Simulation summary

* interstitial H near the interface of amorphous SiO$_{2}$ on amorphous InGaZnO$_{4}$ (model 2), on the a-InGaZnO$_{4}$ side, 3.5 Å from interface 2, bonds: 1 O at charge +1, 1 Ga and 1 In at charge -1: HISS (remark: one site in one model; one charge is only metastable; a charge may be bound only by the small cell; its depth differs with its charge; the same calculation in HSE06 missed its lab check) (+1/0) charge transition level above the a-InGaZnO$_{4}$ VBM 7.46 eV
* near-interface oxygen vacancy in a-Al$_{2}$O$_{3}$/a-InGaZnO$_{4}$, a-Al$_{2}$O$_{3}$ side of interface 1, d = 2.0 Å: HSE06 hybrid DFT (remark: one site in one model; a metastable level; this method missed its lab check) (+1/0) charge transition level above the a-InGaZnO$_{4}$ VBM 2.37 eV